Simulation summary

r²SCAN+U predicts that Dy2Mo2O7 (space group No. 88) has an electron effective mass m* of 1.80 m0.